Crystal; Case; Method; Remark; ¹⁷O quadrupolar coupling constant C_Q [MHz]
underdense amorphous InGaZnO4 of density 4.75 g/cm³; O atom (bonded to 2 In, 1 Ga and 1 Zn at 1.87 to 2.46 Å), undefected host, quenched structure no. 3; HSE06 on r2SCAN geometries; "such values missed their lab check; a learned potential made the glass"; 4.22
amorphous In-Ga-Zn-O (In:Ga:Zn = 2:2:1); O atom (bonded to 3 In and 1 Ga at 1.88 to 2.32 Å), undefected host, quenched structure no. 4; LAK on r2SCAN geometries; "such values missed their lab check; a learned potential made the glass; the sign means little, as η is near 1"; 3.15